At the LDA level, D03 Fe3Al shows a density of states N(E) averaged over approximately E_F ± 0.2 eV of 0.951 states/eV per atom, a mean magnitude of the group velocity on the Fermi surface of 2.392 10⁵ m/s, a spin polarization around the Fermi energy of -52.75 % and a largest local magnetic moment (spin contribution) of 2.430 μ_B. Experiment gives Fe3Al (Fm-3m) an ordered moment of 2.2 μB (for Fe, Fe site with eight Fe neighbours).
According to LDA, CaAgZn2 in R3m has a calculated VBM–CBM gap of 0.00 eV.